## amorphous InGaZnO4 of low density (5.24 g/cm³), Zn atom (bonded to 5 O; 3.34 Å from the defect) at interstitial H (charge -1; as H on metal; nearest metals Zn at 1.8 Å, In at 1.9 Å, Zn at 2.7 Å, Ga at 2.7 Å and In at 2.8 Å)
LAK on r2SCAN geometries results
remark: such values missed their lab check; a learned potential made the glass; usually not the lowest form at this charge; includes a lasting rearrangement of the glass
C_Q (e²qQ/h) of ⁶⁷Zn: 18.4 MHz

## amorphous GaZnO_x (Ga/Zn = 1/1), Zn atom (bonded to 4 O; 3.97 Å from the defect) at interstitial H (charge -1; as a hydroxyl; nearest metals Ga at 2.2 Å, Ga at 2.4 Å, Zn at 2.4 Å, Zn at 2.6 Å and Zn at 2.7 Å)
HSE06 on r2SCAN geometries results
remark: such values missed their lab check; a learned potential made the glass; metals trap two of the electrons, and in HSE06 such forms are almost never as stable as charge +1; includes a lasting rearrangement of the glass
C_Q (e²qQ/h) of ⁶⁷Zn: 18.2 MHz

## amorphous oxide with a metal composition of In:Ga:Zn = 4:1:1, Zn atom (bonded to 5 O; to 4 O without the defect; 3.31 Å from the defect) at an O vacancy (charge +2; the missing O was bonded to 2 In and 2 Ga; nearest metals Ga at 2.2 Å, In at 2.3 Å, In at 2.5 Å, Ga at 2.8 Å and Zn at 3.3 Å)
LAK on r2SCAN geometries results
remark: such values missed their lab check; a learned potential made the glass; includes a lasting rearrangement of the glass
C_Q (e²qQ/h) of ⁶⁷Zn: 23.1 MHz

## amorphous oxide with a metal composition of In:Ga:Zn = 5:1:6, Zn atom (bonded to 4 O; 3.56 Å from the defect) at interstitial H (charge -1; as a hydroxyl; nearest metals Zn at 2.4 Å, Zn at 2.5 Å, In at 2.7 Å, Zn at 2.9 Å and Zn at 3.3 Å)
HSE06 on r2SCAN geometries results
remark: such values missed their lab check; a learned potential made the glass; it may ionize in a larger cell; metals trap two of the electrons, and in HSE06 such forms are almost never as stable as charge +1
C_Q (e²qQ/h) of ⁶⁷Zn: 23.5 MHz

## amorphous InZnO_x (In/Zn = 1/3), Zn atom (bonded to 4 O; 2.64 Å from the defect) (the higher in coupling of 2 such) at interstitial H (charge +1; as a hydroxyl; nearest metals Zn at 2.5 Å, Zn at 2.5 Å, Zn at 2.6 Å, Zn at 2.6 Å and Zn at 2.6 Å)
r2SCAN meta-GGA results
remark: such values missed their lab check; a learned potential made the glass; includes a lasting rearrangement of the glass
C_Q (e²qQ/h) of ⁶⁷Zn: 18.8 MHz
quadrupolar asymmetry: 0.17

## amorphous oxide with a metal composition of In:Ga:Zn = 2:1:2, Zn atom (bonded to 4 O at 1.91 to 2.08 Å), quenched sample no. 3, free of defects
HSE06 on r2SCAN geometries results
remark: such values missed their lab check; a learned potential made the glass
C_Q (e²qQ/h) of ⁶⁷Zn: -26.9 MHz

## amorphous GaZnO_x (Ga/Zn = 1/5), Zn atom (bonded to 3 O at 1.83 to 2.06 Å), quenched sample no. 1, free of defects
r2SCAN with semicore states results
remark: such values missed their lab check; a learned potential made the glass; the sign means little, as η is near 1
C_Q (e²qQ/h) of ⁶⁷Zn: 47.4 MHz

## amorphous oxide with a metal composition of In:Ga:Zn = 1:1:4, Zn atom (bonded to 4 O; 3.93 Å from the defect) at an O vacancy (charge 0; the missing O was bonded to 1 Ga and 2 Zn; nearest metals Ga at 1.5 Å, Zn at 1.7 Å, Zn at 1.7 Å, Zn at 3.4 Å and Zn at 3.4 Å)
LAK on r2SCAN geometries results
remark: such values missed their lab check; a learned potential made the glass
C_Q (e²qQ/h) of ⁶⁷Zn: -19.4 MHz